Calculated properties

Crystal  Space group  System  Method  Remark  Result  lab value
1T-TaS2  -  -  r2SCAN+D3(BJ)  -  cell length a 3.363 Å; cell parameter along the c axis 5.945 Å; calculated density 6.988 g/cm³; avg. NN distance rNN 2.464 Å; Ta–neighbour distance averaged over the 6 closest atoms 2.464 Å  a = 3.346, c = 5.86 Å (α, CdI2 type (C6), X-ray diffraction), density 7.16 g/cm³ (1s, x-ray)
orthorhombic Na9Sb2P  Immm, no. 71  -  DFT-PBEsol  -  effective mass of electrons 0.06 m_0  -
rutile VO2  P42/mnm, no. 136  (001) slab, slab thickness = 5.6 Å  vdW-DF-cx  doubtful: it includes the strain energy of another functional's geometry  surface energy γ 1.47 J m-2  -
hexagonal La2O2S  P-3m1  (11-20) surface, 8.1 Å film  PBE0@PBE  -  calculated lowest direct bandgap 4.687 eV  -
MnP-type PtSi  -  neutral Si_i center, 32-atom supercell, Pt-rich conditions  DFT-PBEsol  -  defect formation energy 6.23 eV  -
CdZn2Te3  P3m1  neutral Cd-on-Te antisite (next to 1 Cd and 3 Zn), 24-atom cell  DFT-PBE  -  average outward displacement of the defect's nearest neighbors 0.056 Å; maximum host-atom displacement 0.145 Å  -
4H-Ag  P63/mmc  (0001) surface, 4.7 Å film  DFT-PBE  -  surface energy γ 0.74 J m-2  Ag (Fm-3m): mean surface energy 1.14 J/m² (crystal-vapour)
FeRh2Ni  P-6m2  (11-20) surface, 7.8 Å film  DFT-PBEsol  doubtful  electron work function 4.62 eV  -